| Formula | Space group | System | Theory | Remark | Surface energy γ [J/m^2] |
|---|---|---|---|---|---|
| GdPdSb | P63mc | (10-10) surface, 7.9 Å film | r2SCAN meta-GGA | - | 1.2 |
| RbScTe₂ | No. 194 | (112̄0) facet, 8.5 Å thin film | GAM | doubtful: it includes the strain energy of another functional's geometry | 0.2 |